Computed values

| compound | system | method | result |
|---|---|---|---|
| [In(CH4N2O)(H2O)5]³⁺ in aqueous solution | octahedral, singlet, ligand bound by 1 carbonyl O; ligand, in any protonation state: urea | ωB97M-V/SMD//B3LYP-D4 with no outer waters | highest occupied orbital eigenvalue εH -10.643 eV; LUMO energy level (E_LUMO, potentially a diffuse state) -0.174 eV; continuum solvation free energy ΔG_solv -1834.5 kJ/mol; total dipole moment (COM origin) 9.44 D |
| [FeF5(H2O)]²⁻ in aqueous solution | octahedral, spin multiplicity 6 | ωB97M-V/SMD//B3LYP-D4 with no outer waters | highest occupied orbital eigenvalue εH -10.245 eV; LUMO energy level (E_LUMO, potentially a diffuse state) 0.375 eV; continuum solvation free energy ΔG_solv -927.0 kJ/mol; total dipole moment (COM origin) 7.47 D |
| [MoF6]²⁻ in aqueous solution | octahedral, S = 1 | ωB97M-V/SMD//B3LYP-D4 with no outer waters | highest occupied orbital eigenvalue εH -7.918 eV; LUMO energy level (E_LUMO, potentially a diffuse state) 0.000 eV; continuum solvation free energy ΔG_solv -826.8 kJ/mol; total dipole moment (COM origin) 0.00 D |
| aqueous [TiO(NO3)(OH)(H2O)3] complex | distorted octahedral, singlet, ligand bound by 1 O; ligand, in any protonation state: nitrate | ωB97M-V/SMD//B3LYP-D4 with no outer waters | highest occupied orbital eigenvalue εH -10.656 eV; LUMO energy level (E_LUMO, potentially a diffuse state) 0.562 eV; continuum solvation free energy ΔG_solv -166.2 kJ/mol; dipole magnitude 12.03 D |